Computed values

compound  space group  theory  computed energy gap [eV]
rhombohedral thallium yttrium sulfide TlYS<sub>2</sub>  R-3m  GW (G0W0 from r2SCAN)  2.55
triclinic (CH<sub>6</sub>N<sub>3</sub>)(N<sub>3</sub>O<sub>4</sub>)  P-1  HSE06 hybrid DFT  3.97